Within ωB97X-D3(BJ), the protolytic elimination of HCl from GeClF<sub>3</sub> + HF to form GeF<sub>4</sub> in the gas phase is found to have a length of the newly formed Ge–F bond in the first product of 1.70 Å, a Mayer's bond order for the new germanium-fluorine bond in the first-listed product of 1.07, a Hirshfeld charge q(Ge) in the first product of 0.77 e, a H-Cl bond length in the second product (bond formed by the reaction) of 1.28 Å and a Mayer bond index for the H-Cl bond formed in the second product of 0.99.